At the DFT-r2SCAN level, Y2Mg3Au4 (P-3m1) shows an interband ε2 (0.5 eV) of 69, an interband ε2 (0.75 eV) of 60, an interband ε2 (1 eV) of 41, an interband ε2 (1.25 eV) of 28, an interband ε2 (1.5 eV) of 23 and an interband ε2 (2 eV) of 12.
According to r²SCAN+rVV10, CsAuNpS3 (Cmcm, #63) has a mean electron effective mass of 4.10 m_e.
According to DFT-r2SCAN, Au4ZnIn (P21/m) has an interband ε2 (0.5 eV) of 95, an interband ε2 (0.75 eV) of 49, an interband ε2 (1 eV) of 38, an interband ε2 (1.25 eV) of 28, an interband ε2 (1.5 eV) of 20 and an interband ε2 (2 eV) of 13.
According to DFT-r2SCAN, Pr3Ni4Ge4 (Immm, #71) has a reflectance (450 nm) of 43 %, a reflectance (550 nm) of 49 %, a reflectance (633 nm) of 54 % and a reflectance (650 nm) of 55 %.
At the DFT-r2SCAN level, ordered Hg0.25Zn0.75O (Pmn2_1, #31) shows a distance to the next valence band of 0.00 eV.
At the DFT-r2SCAN level, Ba3Pt4Ge4 (Immm, #71) shows a states at the Fermi level of 0.50 per eV per atom.
According to DFT-r2SCAN, Ti3CS (Cmcm, #63) has a formation energy of -1.17 eV/atom.
According to DFT-r2SCAN, La3InSn3 (C2/m, #12) has a bulk modulus of 57 GPa.
At the DFT-r2SCAN level, ErMo2Al4 (I4/mmm, #139) shows a states at the Fermi level per eV per atom of its element (Er 5d) of 0.38, a states at the Fermi level per eV per atom of its element (Mo 4d) of 0.99 and a states at the Fermi level per eV per atom of its element (Al 3p) of 0.11.
At the DFT-r2SCAN level, Mg2PdIn2 (I4_1/amd, #141) shows a states at the Fermi level of 0.38 per eV per atom.
According to DFT-r2SCAN, Pd3Cu7 (C2/m) has an interband ε2 (0.5 eV) of 55, an interband ε2 (0.75 eV) of 28, an interband ε2 (1 eV) of 21, an interband ε2 (1.25 eV) of 24, an interband ε2 (1.5 eV) of 24 and an interband ε2 (2 eV) of 15.
According to DFT-HSE06, BiMnO(PO4) (P-1) has a sizes of the largest moments within atomic spheres (Mn) of 4.22 μB.